Calculated properties

Formula  Symmetry  Theory  Remark  Result
K₂RbSc₃Te₆  Cm  DFT (r2SCAN)  doubtful  harmonic mean of the directional hole effective masses 0.358 m0
Cs2SCl6  Fm-3m  DFT (r2SCAN)  -  harmonic mean of the directional hole effective masses 2.652 m0
ordered Mg₀.₅Zn₀.₅S₀.₆₂₅Se₀.₃₇₅  P3m1  DFT (LDA)  -  harmonic mean of the directional hole effective masses 0.436 m0
ordered Cs₁.₅Rb₀.₅NaAs  P3m1  DFT (LDA)  -  harmonic mean of the directional hole effective masses 1.883 m0
ordered Mg₀.₂₅Cd₀.₅Zn₀.₂₅S  Pm  OFR2  -  harmonic mean of the directional hole effective masses 0.505 m0
Cd₆MgS₇  R3m  DFT (PBEsol)  -  harmonic mean of the directional hole effective masses 0.365 m0; GH 17.66 GPa; isotropic Young's modulus in the Voigt–Reuss–Hill (VRH) scheme 48.30 GPa; elastic stiffness c11 90.47 GPa; elastic stiffness c12 48.92 GPa
Mg₃O₇Zn₄  R3m  AM05  -  harmonic mean of the directional hole effective masses 0.879 m0
CuAgHgI4  I-4  HISS  -  harmonic mean of the directional hole effective masses 0.537 m0; GH 6.97 GPa; isotropic Young's modulus in the Voigt–Reuss–Hill (VRH) scheme 17.72 GPa; highest zone-center phonon frequency of the computed cell 130.5 cm-1; ΔE_mix vs. I-42m Ag₂HgI₄ and I-42m Cu₂HgI₄ 0.143 meV/atom; polycrystalline Poisson's ratio ν (Hill average) 0.271
OsBiSb  Pmn21  DFT (PBEsol)  doubtful: the gap is so narrow that the bands may be inverted  harmonic mean of the directional hole effective masses 0.388 m0
Ga₄In₃P₇  R3m  DFT (PBEsol)  -  harmonic mean of the directional hole effective masses 0.177 m0; GH 41.31 GPa; isotropic Young's modulus in the Voigt–Reuss–Hill (VRH) scheme 104.7 GPa; elastic stiffness c11 134.6 GPa; elastic stiffness c12 45.66 GPa
ordered MgSn₀.₅Ge₀.₅O₃  R3  DFT (PBEsol)  -  harmonic mean of the directional hole effective masses 1.872 m0; GH 86.64 GPa; isotropic Young's modulus in the Voigt–Reuss–Hill (VRH) scheme 220.1 GPa; highest zone-center phonon frequency of the computed cell 648.0 cm-1; ΔE_mix vs. R-3 MgGeO₃ and R-3 MgSnO₃ 10.86 meV/atom; polycrystalline Poisson's ratio ν (Hill average) 0.270
MgZn2Sn3O6  Fmm2  DFT (r2SCAN)  -  harmonic mean of the directional hole effective masses 0.704 m0; highest zone-center phonon frequency of the computed cell 631.6 cm-1; ΔE_mix vs. I4mm MgSnO₂ and I4mm ZnSnO₂ 6.625 meV/atom
ordered NaInSe₀.₅Te₁.₅  C2  DFT (LDA)  -  harmonic mean of the directional hole effective masses 0.364 m0
SrCaZnBiAs  Cmc21  DFT (r2SCAN)  -  harmonic mean of the directional hole effective masses 0.133 m0; highest zone-center phonon frequency of the computed cell 243.7 cm-1; ΔE_mix vs. Cmc21 SrCaZnAs₂ and Cmc21 SrCaZnBi₂ 0.716 meV/atom
AsAuSn  R3m  HLE16  -  harmonic mean of the directional hole effective masses 0.166 m0
ordered Sr₀.₅Ba₀.₅O₂  C2/m  DFT (r2SCAN)  -  harmonic mean of the directional hole effective masses 2.981 m0
FrO₄Rb₂Ta  I-42m  DFT (LDA)  doubtful  harmonic mean of the directional hole effective masses 5.174 m0
BeKP  P6₃/mmc  TPSS  -  harmonic mean of the directional hole effective masses 0.429 m0
CdMgSeTe₂Zn  C2  DFT (PBEsol)  -  harmonic mean of the directional hole effective masses 0.255 m0; GH 16.57 GPa; isotropic Young's modulus in the Voigt–Reuss–Hill (VRH) scheme 44.30 GPa; highest zone-center phonon frequency of the computed cell 273.9 cm-1; ΔE_mix vs. Imm2 MgZn₂SeTe₂ and Imm2 MgCd₂SeTe₂ 0.184 meV/atom; polycrystalline Poisson's ratio ν (Hill average) 0.337
Y2ZrO5  Cmcm  DFT (PBEsol)  doubtful  harmonic mean of the directional hole effective masses 1.266 m0
Br₆Ga₂Ra  R3  LAK  -  harmonic mean of the directional hole effective masses 2.350 m0
Ce₃SSe₂Te₃Tl₃  Cm  hybrid DFT (HSE06)  -  harmonic mean of the directional hole effective masses 0.311 m0; highest spin magnetic moment among all atomic sites 0.989 μ_B
MnO₆Sr₂Te  I4/m  DFT (r2SCAN)  not the ground state; doubtful  harmonic mean of the directional hole effective masses 1.003 m0
Ca₃Se₂Te  P-3m1  DFT (PBEsol)  -  harmonic mean of the directional hole effective masses 0.383 m0; GH 31.08 GPa; isotropic Young's modulus in the Voigt–Reuss–Hill (VRH) scheme 76.58 GPa; elastic stiffness c11 86.42 GPa; elastic stiffness c12 24.51 GPa
Na2H2ClF3  Pm  r²SCAN+D3(BJ)-ATM  doubtful  harmonic mean of the directional hole effective masses 1.798 m0
CsYHgBr6  P312  DFT (PBEsol)  doubtful  harmonic mean of the directional hole effective masses 3.230 m0
KLaRbS₃TeY  Pm  hybrid DFT (HSE06)  -  harmonic mean of the directional hole effective masses 0.539 m0; GH 20.92 GPa; isotropic Young's modulus in the Voigt–Reuss–Hill (VRH) scheme 52.46 GPa; highest zone-center phonon frequency of the computed cell 248.6 cm-1; ΔE_mix vs. P2/m KRbLaYTe₄ and P2/m KRbLaYS₄ 16.98 meV/atom; polycrystalline Poisson's ratio ν (Hill average) 0.254
Ag₂PRbS₄  I-42m  r²SCAN+SOC  -  harmonic mean of the directional hole effective masses 0.616 m0
AcBLi₂S₄  I-42m  AK13  -  harmonic mean of the directional hole effective masses 1.013 m0
Li2CrInO4  C2/m  DFT (r2SCAN)  -  harmonic mean of the directional hole effective masses 3.276 m0; highest zone-center phonon frequency of the computed cell 624.5 cm-1; highest spin magnetic moment among all atomic sites 2.587 μ_B
CsKAs2O4  C2  DFT (r2SCAN)  -  harmonic mean of the directional hole effective masses 3.023 m0
ordered MgSi₀.₅Ge₀.₅As₂  I-4  DFT (PBEsol)  -  harmonic mean of the directional hole effective masses 0.197 m0; GH 25.91 GPa; isotropic Young's modulus in the Voigt–Reuss–Hill (VRH) scheme 67.91 GPa; highest zone-center phonon frequency of the computed cell 381.4 cm-1; ΔE_mix vs. I-42d MgSiAs₂ and I-42d MgGeAs₂ -0.416 meV/atom; polycrystalline Poisson's ratio ν (Hill average) 0.310